Bi2Cd [I4122]
functional: SOGGA
remark: doubtful
density of states within about 0.4 eV of the Fermi level: 0.317 states/eV per atom

Cu5AlP [P4/mmm], neutral Al vacancy, 28-atom cell
functional: HSE12s
density of states within about 0.4 eV of the Fermi level: 0.236 states/eV per atom

Sn5Pd [Fmmm], Au replacing Pd (Au_Pd), on 1 of 4 sublattice sites
functional: r2SCAN+rVV10
density of states within about 0.4 eV of the Fermi level: 0.422 states/eV per atom

ordered ZrCuGe0.5Si0.5Sb [P-4m2], neutral Cu on the Si site (Cu_Si), 32-atom simulation cell
functional: BEEF-vdW
density of states within about 0.4 eV of the Fermi level: 0.288 states/eV per atom

AlCo2Si2 [P-3m1]
functional: HSEsol
density of states within about 0.4 eV of the Fermi level: 0.234 states/eV per atom

ordered Ta0.5Nb0.5As0.125P0.875 [Cm], neutral Ta on the Nb site (Ta_Nb) (site 3 of 4), 32-atom simulation cell
functional: LDA
density of states within about 0.4 eV of the Fermi level: 0.217 states/eV per atom

Co3MgO6 [C2/m], Rh replacing Co (Rh_Co) (site 1 of 2), on 1 of 9 sublattice sites
functional: BEEF-vdW
density of states within about 0.4 eV of the Fermi level: 0.693 states/eV per atom
spin polarisation near the Fermi level: -35.81 %
net spin moment of the cell: 2.966 μB
largest spin moment on one atom: 0.382 μB

SnIn6 [R-3], Al replacing Sn (Al_Sn), on 1 of 5 sublattice sites
functional: HISS
remark: doubtful
density of states within about 0.4 eV of the Fermi level: 0.457 states/eV per atom

Mg2Pt3Si [R-3m], Ca substituting for Mg, 1 in 8
functional: r2SCAN
density of states within about 0.4 eV of the Fermi level: 0.263 states/eV per atom

Ir3MoO8 [R-3], neutral O monovacancy (V_O) (next to 2 Ir and 1 Mo), 24-atom simulation cell
functional: r2SCAN
density of states within about 0.4 eV of the Fermi level: 0.376 states/eV per atom

Nb3Au2 [I4/mmm], Cu substituting for Au, 1 in 10
functional: HSE06
density of states within about 0.4 eV of the Fermi level: 0.489 states/eV per atom

ZnY3Mg3Si2 [P-62m]
functional: r2SCAN
density of states within about 0.4 eV of the Fermi level: 0.428 states/eV per atom

Cu2SiTe4 [I-42m]
functional: PBEsol
density of states within about 0.4 eV of the Fermi level: 0.564 states/eV per atom

SnNiSc [P-62m], neutral Sn monovacancy (V_Sn), 27-atom simulation cell
functional: PBEsol
density of states within about 0.4 eV of the Fermi level: 0.500 states/eV per atom

Au3AgPd2Cr2 [Fmmm]
functional: LDA
density of states within about 0.4 eV of the Fermi level: 0.675 states/eV per atom
spin polarisation near the Fermi level: 77.40 %
largest spin moment on one atom: 3.567 μB

W3VS6Se2 [Imm2], P substituting for S (next to 3 W), 1 in 12
functional: GFN1-xTB (tight binding)
remark: doubtful: it relaxed to a cell whose proportions differ from the given one's by over 8%
density of states within about 0.4 eV of the Fermi level: 0.601 states/eV per atom

InZr3C [C2/m], neutral Zr monovacancy (V_Zr) (14-fold site), 30-atom simulation cell
functional: HSE06
density of states within about 0.4 eV of the Fermi level: 0.432 states/eV per atom

Nb3B4 [C2/m]
functional: PBEsol
density of states within about 0.4 eV of the Fermi level: 0.297 states/eV per atom

K8Na3Tl13 [R-3m], neutral Na-on-Tl antisite (next to 5 K, 1 Na and 6 Tl), 24-atom cell
functional: HISS
density of states within about 0.4 eV of the Fermi level: 0.336 states/eV per atom

Al4CuAg [P3m1], neutral Ag on the Al site (Ag_Al) (site 4 of 4), 24-atom simulation cell
functional: PBEsol
density of states within about 0.4 eV of the Fermi level: 0.332 states/eV per atom

RhRu5 [P-6m2], neutral N interstitial (N_i), 54-atom simulation cell
functional: HSE06
density of states within about 0.4 eV of the Fermi level: 0.707 states/eV per atom

GaAlYLa [I-4m2]
functional: MGGAC
density of states within about 0.4 eV of the Fermi level: 0.362 states/eV per atom

CuMgSi [P31m], Ge replacing Si (Ge_Si) (next to 6 Cu and 3 Mg), on 1 of 9 sublattice sites
functional: r2SCAN
density of states within about 0.4 eV of the Fermi level: 0.375 states/eV per atom

Hf6CoGa2 [P-62m], Mo substituting for Hf (13-fold site), 16.7% Mo
functional: r2SCAN
density of states within about 0.4 eV of the Fermi level: 0.896 states/eV per atom